Computed values

At the HSE06 level, Ba₃TiO₅ in I4/mcm, no. 140 shows a total magnetic moment per atom of 0.00 Bohr magnetons per atom.